First-principles data

| formula | case | functional | remark | result |
|---|---|---|---|---|
| gaseous TiO(OH)2 | name: dihydroxooxotitanium | ωB97M-V//ωB97X-D3(BJ) | - | weight of Ti-centered 3d orbitals in the relaxed anion's excess-electron orbital 68 %; weight of Ti-centered 4s orbitals in the relaxed anion's excess-electron orbital 26 %; √⟨r²⟩ of the excess-electron orbital at the anion's equilibrium structure 1.5 Å |
| clean Ru(0001) surface | surface Ru atom (bonded to 9 Ru, and to N and Hf of the adsorbate; 0.1 Å above the adsorbate-free surface's top heavy atom; one of 2 alike) beside the adsorbed product of the step Hf(NMe2)4 → Hf(NMe2)3* + NMe2*, adsorbate coverage of 0.99 per nm² | RPBE ΔSCF on r2SCAN+rVV10 geometries | its lab check passed, but had no case like this; the product may have lower forms | Ru 3d5/2 core-level binding energy (CLBE, Fermi-level reference, aligned to one measured peak) 279.81 eV; ΔEB(Ru 3d5/2) relative to the substrate line -0.18 eV |
| free-standing ZrO₂ slab (parent phase: monoclinic P21/c, orientation: (001), cation layers: 6) | each face with 1 extra O in peroxide form per 27 Å² surface cell | one-shot HSE06 on r2SCAN+rVV10 orbitals and geometries | not checked against measurements | surface energy (mean of both faces, relative to the crystal and free O2 at 0 K) 1.6 J m-2; E_rel w.r.t. monoclinic P21/c bulk and O₂(g) at 0 K 455.7 meV per cation; energy to add oxygen from O₂ to the adsorbate-free film as peroxide, per added atom (negative if downhill) 0.261 eV; change in ionization potential relative to the bare film (from the bulk VBM, averaged over both surfaces) -0.06 eV |
| a-InGaZnO₄ with OH coverage of 6.9 nm⁻² | O atom (bonded to C; accepting an H bond from O) of intact adsorbed CO2, adsorbate coverage of 0.86 per nm² | r2SCAN+rVV10 | one small patch, and a learned potential made the glass; the surface is metastable, as it has a lower form; at best metastable, as a reacted form is lower; a bond of the surface opens | interatomic distance between bonded O and C atoms 1.22 Å; hydrogen-bond distance to the H of the donor O–H group 1.78 Å; z − z(top heavy atom of the adsorbate-free surface) 1.4 Å |
| alpha-Si₃N₄ | Br_N, Wyckoff position 6c, coordinated by 3 Si at an average distance of 1.73 Å | HSE06 | - | dNN(Br–Si) at q = -2 2.43 Å; Br displacement from the ideal lattice site, charge state -2 2.51 Å; dNN(Br–Si) at q = -3 2.51 Å; Br displacement from the ideal lattice site, charge state -3 2.35 Å; dNN(Br–Si) at q = -4 2.53 Å; Br displacement from the ideal lattice site, charge state -4 2.43 Å |
| dissociative electron attachment to gas-phase W(OH)₄ producing W(OH)₃⁻ and OH | - | B2GP-PLYP-D3(BJ)//ωB97X-D3(BJ) | not checked against measurements; spin-contaminated | thermochemical reaction threshold ΔE(0 K) 3.68 eV |
| an adlayer of (CH3)3CN on Mo(110) | 1.75 nm² cell | optB88-vdW//rev-vdW-DF2 | not checked against measurements; the surface itself rearranges; a forced packing, past saturation | mean formation energy per adsorbate at 4.6 per nm², referenced to CH₄(g), NH₃(g) and H₂(g) 1.78 eV; mean formation energy per adsorbate at 5.1 per nm², referenced to CH₄(g), NH₃(g) and H₂(g) 2.35 eV |
| gas-phase reaction HfCp2Cl2 + HOSiH2OSiH2OH → Hf(OSiH2OSiH2OH)CpCl2 + CpH | second reactant: a molecular model of a pair of neighbouring silanols; surface modeled: silica | ωB97X-D3(BJ) | - | reacting Hf-C bond length in reactant 1 2.48 Å; MBO of the reacting Hf–C bond in reactant 1 1.80; Hirshfeld atomic charge on hafnium in reactant 1 0.51 e; H-O distance (shorter reacting bond in the second reactant) 0.96 Å; H-O Mayer bond order (shorter reacting bond in the second reactant) 0.94; H-O distance (longer reacting bond in the second reactant) 0.97 Å |
| a-HfO₂ with OH coverage of 6.7 nm⁻² | surface Hf atom (bonded to 6 O, and to P of the adsorbate; 3.3 Å below the adsorbate-free surface's top heavy atom) beside intact adsorbed PH3, adsorbate coverage of 0.84 per nm² | PBEsol ΔSCF on r2SCAN+rVV10 geometries | its lab check passed, but had no case like this; one small patch, and a learned potential made the glass; its calibration, in a metal, may not carry over; less sure for a transition metal in a compound | Hf 4f7/2 XPS peak position on a binding-energy scale zeroed at the adsorbate-free surface's vacuum level and calibrated with one measured line 20.40 eV |
| free-standing (101) slab of tetragonal (P42/nmc) ZrO₂ with 6 cation layers | indexed on a 3.6 × 3.6 × 5.2 Å cell, bare, doped with 1 Si for Zr per 45 Å² cell, dopants in the outermost cation layer | r2SCAN on r2SCAN+rVV10 geometries | the same calculation in r2SCAN+rVV10 missed its lab check | E_seg(Si) relative to a mid-film site (negative means segregation is preferred) -0.152 eV per Si |
| oxygen–gold neutral-atom pair in isolation | lowest-lying state found, central collision (b = 0), energy in the centre-of-mass frame | scalar-relativistic CCSD(T) | not checked against measurements | distance of closest approach r0 at E = 1000 eV 0.4942 Å; distance of closest approach r0 at E = 3000 eV 0.3338 Å |
| AlCl₃ on an AlN(0001) slab with NH₂ on three out of four top Al atoms and NH₃ on the others | intact molecule, surface coverage 1.00 nm^-2 | r2SCAN+rVV10 | not checked against measurements; the slab has an unscreened polarization field; counts from the monomer, though the vapour can be largely dimers | energy of adsorption, negative when adsorption is favorable -2.52 eV |
| aqueous cleavage of the Si-Si bond of SiH2(OH)-SiH2BH3⁻ (a cluster model of boron-doped silicon) by water | 3 additional explicit water molecules, pure water, direct pathway without an adduct | r2SCAN-D4/SMD//B3LYP-D4 | this method missed its lab check | ΔGRC relative to isolated reactants (T = 25 °C) 11.7 kJ mol⁻¹; Gibbs free energy of the transition state (Si–O formation, Si–Si cleavage and 4 H transfers) relative to the separated reactants at 25 °C 162.3 kJ mol⁻¹; G_rel of the product complex (25 °C, reference: infinitely separated reactants) -90.1 kJ mol⁻¹ |
| gas-phase ion-pair formation e⁻ + SnH3(OMe) → SnH2(OMe)⁺ + H⁻ + e⁻ | - | r2SCAN-D4//ωB97X-D3(BJ) | not checked against measurements | thermochemical reaction threshold ΔE(0 K) 9.71 eV |
| zinc-blende ZnS(110), with one H2S for each top Zn, a third of them split into SH and H | surface S atom (bonded to H and Zn, and to Hf of the adsorbate; accepting an H bond from S, donating an H bond to S; level with the adsorbate-free surface's top heavy atom) beside the adsorbed product of the step S-H* + Hf(NMe2)4 → S-Hf(NMe2)3* + HNMe2, coverage 0.82 per nm² | r2SCAN on r2SCAN+rVV10 geometries | the surface is metastable, as it has a lower form; the product may have lower forms | Bader effective charge of sulfur in the ground state -0.63 e; Bader charge on S in the core-hole state, including the charge of the hole -0.43 e |
| interstitial H near the interface of amorphous Al2O3 on amorphous InGa3Zn2O8 | 1.4 Å into the amorphous InGa3Zn2O8 from interface 2, bonded to 1 O at charge +1, bonded to 2 Ga at charge -1 | TASK | one site in one model; a metastable level in HSE06; the glass itself may hold the carrier; the same calculation in HSE06 missed its lab check | 0/-1 trap level above the valence band edge of amorphous InGa₃Zn₂O₈ 0.91 eV |
| conversion of [TaO(OH)₃(H₂O)₂] to [TaO(C₄H₅O₄)(OH)₂(H₂O)₂] in water with uptake of C₄H₆O₄ and release of H₂O | ligand, in any protonation state: succinate | ωB97M-V/SMD//B3LYP-D4 with 12 explicit outer waters plus a DLPNO-CCSD(T) correction found without them | not checked against measurements, and ωB97M-V/SMD's mean absolute error on binding constants is 1.8 log units | log10(Keq) at T = 25 °C 1.1 |
| (benzene)(1,3-cyclohexadiene)ruthenium adsorbed on W(110), with half a layer of O in threefold hollows (2×1) | intact molecule, surface coverage 0.88 nm^-2 | r2SCAN+rVV10 in VASP | not checked against measurements; at best metastable, as a reacted form is lower in r2SCAN+rVV10 | energy of adsorption, negative when adsorption is favorable -0.91 eV |
| clean Rh(111) surface | Zn atom (in CH3Zn; bonded to C, and to 3 Rh of the surface) of reacted ZnMe2 (split into CH3Zn (on Rh) and CH3 (on Rh)), adsorbate coverage of 1.01 per nm² | r2SCAN+rVV10 | other products may be lower | interatomic distance between bonded Zn and C atoms 1.94 Å; shortest adsorbate–surface Zn–Rh distance 2.57 Å; maximum bond length r_max(Zn–Rh_surf) 2.59 Å; z − z(top heavy atom of the adsorbate-free surface) 2.1 Å |
| O vacancy near the HfO₂/SiO₂/Si₀.₇₅Ge₀.₂₅(001) interface (Si₀.₇₅Ge₀.₂₅ strained to Si) | 0.3 Å into the Si0.75Ge0.25 from interface 1, the upper (001) face of Si0.75Ge0.25 against SiO2, total charge 0, reaction: Si-Si + NH3 → Si-NH2 + H-Si | HISS + transition-state theory with a kT/h prefactor | one path at one site in one model; not checked against measurements | log10 of the zero-point-energy-corrected forward reaction frequency in Hz (s⁻¹) at 125 °C -35.6; log10 of the zero-point-energy-corrected forward reaction frequency in Hz (s⁻¹) at 400 °C -15.6; log10 of the ZPE-corrected reverse rate constant in s⁻¹ at 125 °C -5.9; log10 of the ZPE-corrected reverse rate constant in s⁻¹ at 400 °C 2.0 |
| second intermediate in the aqueous cleavage of the Hf-O bond of Hf(OH)3-OAl(OH)2(H2O) (a cluster model of doped or mixed HfO2) by H2O2 (keeping its O-O bond) | 3 further explicit waters, etchant at 1 mol/L, a path on which the metal first binds the new group; at this point: with the bond whole and a new group other than water on the metal | B3LYP-D4/C-PCM | - | Hf–O distance to the leaving group 2.233 Å |
| clean GaP(001)-2×4 with mixed dimers | reaction SiH4(g) → SiH3* + H* (dissociative adsorption; SiH3 goes to the P atom and H to the Ga atom) at the two atoms of one dimer (bare Ga and bare P), 2.36 nm² cell | rev-vdW-DF2//r2SCAN+rVV10 | r2SCAN+rVV10 missed its lab check on barriers | activation energy from the adsorbed state 0.67 eV; apparent barrier referenced to separated reactants 0.48 eV; reverse barrier 1.23 eV; overall kinetic barrier (largest cumulative energy climb between any state and a later one) 0.67 eV |
| monoclinic (P21/c) HfO2 with La on 12.5% of the cation sites and compensating vacancies on 3.12% of the O sites, with the dopants clustered on neighbouring sites | fully relaxed Hf₂₈La₄O₆₂ supercell | LDA | not checked against measurements | pseudocubic short-axis length 5.129 Å; intermediate axis length of the pseudocubic unit cell 5.145 Å; largest pseudocubic lattice parameter 5.289 Å |
| the gas-phase reaction NbF4(NHMe) → NbF4 + NHMe | - | ωB97M-V//PBE0-D3(BJ) | not checked against measurements | DH_298 (bond dissociation enthalpy) 316.8 kJ mol⁻¹; ΔrG (298 K, 1 bar) 263 kJ mol⁻¹; ΔrG (500 K, 1 bar) 226 kJ mol⁻¹; ΔrG (700 K, 1 bar) 190 kJ mol⁻¹ |